Calculated properties

HSE06 run on m-HfO2, diffusion of interstitial Mo, path: the lowest for long-range travel along one line, charge +2 (remark: a rival form or path lies close; the supercell may bias an open shell's anisotropy; not checked against measurements) finished: slope of the migration barrier with tensile biaxial strain in the (001) plane = -126 meV/%, slope of the migration barrier with tensile strain under uniaxial stress along [100] = -113 meV/%
r²SCAN run on 4H-SiC (space group P6_3mc), vacancy-mediated Ge diffusion on the Si sublattice, path: the lowest for long-range travel within one plane, charge -2 (remark: a rival form or path lies close; the pair may not be bound; the supercell may bias an open shell's anisotropy; not checked against measurements) finished: slope of the migration barrier with tensile biaxial strain in the (001) plane = 37 meV/%, slope of the migration barrier with tensile strain under uniaxial stress along [100] (minimum over orientations) = -73 meV/%, slope of the migration barrier with tensile strain under uniaxial stress along [100] (maximum over orientations) = 171 meV/%